{"formula": "Sr2MgZn3", "sg": "Imm2", "xc": "r2SCAN", "Re εr at 633 nm wavelength": -10, "ε2 at 633 nm": 7.8}